Computed values

1. CH<sub>3</sub>N(CH<sub>2</sub>)CH<sub>2</sub> surface species on a Ni<sub>2</sub>Al<sub>3</sub>(10-11) slab with aluminum termination: RPBE//rev-vdW-DF2 (remark: the same calculation in rev-vdW-DF2 missed its lab check) E<sub>form</sub> (ref. CH<sub>4</sub>(g), NH<sub>3</sub>(g), H<sub>2</sub>(g)) 2.74 eV